Formula; Symmetry; Functional; Remark; Formation energy from the elements [eV atom⁻¹]
ordered K₀.₅Na₀.₅ZnSb; P-3m1; r2SCAN+D3(BJ); doubtful: it includes the strain energy of another functional's geometry; -0.46
Ti₄Al₃; I4/mmm; HSE06; doubtful: it includes the strain energy of another functional's geometry; -0.21